First-principles data

[DFT (r2SCAN)] Y5AlGe2 in I4/mcm: Vzz(Al) = -0.27 ×10²¹ V/m²
[DFT (r2SCAN)] Sr7Ag2Au2 in Imm2: Vzz(Au) = 9.71 ×10²¹ V/m², EFG asymmetry parameter η at the Au site = 0.52, Au quadrupolar coupling magnitude = 128 MHz, highest Au NQR frequency = 67.0 MHz